Simulation summary

## ThAu [Cmcm], neutral Th vacancy, under +1.5% of biaxial strain in the (001) plane, 24-atom cell, Au-rich
PET-MAD-S 1.6 (machine-learned potential) results
E_f: 1.1 eV

## Sn2Si5Ge7 [Imm2], neutral interstitial hydrogen atom, 28-atom simulation cell, with respect to the elemental phases
DFT (PBEsol) results
E_f: 1.1 eV